DFT results

According to PBEsol on HSE06 geometries, W on Ga's site with added F (charge +2; at the interface; nearest its centre are O at 1.7 Å, F at 1.7 Å and W at 1.7 Å) in a stack of amorphous InGaZnO4 with an amorphous Al2O3 overlayer (remark: atoms' shifts narrowly missed their lab check; one small model of the interface; includes a wider rearrangement of the stack; atoms move off their sites) has an initial-state O 1s BE shift due to the defect for the atom with the lower of 2 distinct values 3.2 Å from its center of 0.38 eV, an initial-state O 1s core-level shift (CLS) in binding energy due to the defect for a single atom at 3.2 Å from its centre (higher in value of 2 inequivalent sites there) of 0.66 eV, a defect-induced initial-state ΔEB(Al 2p) for one atom at a distance of 3.3 Å from the defect center of 0.65 eV, a defect-induced initial-state ΔEB(O 1s) for one atom at a distance of 3.3 Å from the defect center of 0.74 eV, a defect-induced initial-state ΔEB(Al 2p) for one atom at a distance of 3.4 Å from the defect center of 0.45 eV and a defect-induced initial-state ΔEB(O 1s) for one atom at a distance of 3.5 Å from the defect center of 0.98 eV.